Simulation summary

ordered Mo0.75W0.25Te2 (space group Pm, monoclinic) by OFR2 -> density of electronic states g(E) within roughly 0.4 eV on either side of the Fermi level 0.310 states/eV per atom
Al2NP (space group P-4m2, tetragonal), neutral P self-interstitial (P_i), 32-atom cell by HISS (remark: doubtful: the average over energy may be far from the value at the Fermi level itself, and can even change the other way) -> density of electronic states g(E) within roughly 0.4 eV on either side of the Fermi level 0.096 states/eV per atom
Ti2GaC MAX phase, substitutional N on the C site (N_C), 1 in 8 by AM05 -> density of electronic states g(E) within roughly 0.4 eV on either side of the Fermi level 0.380 states/eV per atom
V6Al2C (space group Immm) by HISS -> density of electronic states g(E) within roughly 0.4 eV on either side of the Fermi level 0.319 states/eV per atom